{"formula": "BaSb", "sg": "P-62m, #189", "xc": "DFT-PBEsol", "volume [Å³/atom]": 41.6}
{"formula": "zinc blende ZnO", "case": "-1.2% uniaxial deformation along [001]", "xc": "DFT-r2SCAN", "lowest Γ-point phonon frequency excluding acoustic modes (imaginary reported as negative) [cm⁻¹]": 385.5}
{"formula": "NbFe4Au", "sg": "F-43m, #216", "case": "constrained to the ZrFe4Au lattice", "xc": "DFT-PBEsol", "electronic DOS in a window of about ±0.2 eV centered on the Fermi energy [states/eV per atom]": 0.707, "spin polarization near the Fermi level [%]": -20.25, "largest local magnetic moment (spin contribution) [μB]": 1.853}
{"formula": "Sr4CoAu", "sg": "P4/mmm, #123", "xc": "PBEsol+DMFT", "computed VBM–CBM gap [eV]": 0.00}
{"formula": "Li2CrOCl5", "sg": "Cm, #8", "xc": "SCAN", "net magnetic moment μ [μB/atom]": 0.11}
{"formula": "Pd3Hg", "sg": "I4/mmm", "xc": "r2SCAN-L", "volume [Å³/atom]": 16.6}
{"formula": "Zn3STe2", "sg": "Imm2", "xc": "TASK", "effective mass of electrons [m₀]": 0.19}
{"formula": "ordered InP0.4As0.4Sb0.2", "sg": "Cm, #8", "case": "+0.8% uniaxial deformation along [100]", "xc": "GFN1-xTB (tight binding)", "E(ε) − E(0) [meV per atom]": 0.302, "uniaxial stress (+ tensile, − compressive) [GPa]": 0.430}
{"formula": "Sr2AlO3H", "sg": "I4mm, #107", "case": "(110) biaxial strain, ε = -3%", "xc": "HSE06+BSE", "binding energy of the lowest zero-momentum exciton [eV]": 0.672, "EX (lowest bright state) [eV]": 5.387, "index of refraction at 589 nm (excitons included)": 2.030}
{"formula": "ordered AgIn0.5Al0.5SSe", "sg": "C2, #5", "xc": "revTPSS", "remark": "doubtful: it includes the strain energy of another functional's geometry", "E_f [eV atom⁻¹]": -0.47}
{"formula": "ordered Mg0.5Cd0.25Zn0.25O", "sg": "R-3m, #166", "case": "+3% uniaxial deformation along [0001]", "xc": "DFT-PBEsol", "volume [Å³/atom]": 10.5}
{"formula": "Sn3CSi6", "sg": "Cm", "xc": "DFT-r2SCAN", "remark": "doubtful: the cell and its end members may not have kept one structure", "excess enthalpy over a mechanical mixture of Cm Sn2Si3 and Cm C2Si3 [meV per atom]": 1.208}